Calculated properties

Formula & Symmetry & Functional & C$_{11}$ [GPa] & C$_{12}$ [GPa] & C$_{13}$ [GPa] & C$_{33}$ [GPa] & C$_{44}$ [GPa] & C$_{66}$ [GPa] \\
\hline
RhIr4 & I4/m & r2SCAN & 626 & 213 & 242 & 598 & 262 & 229 \\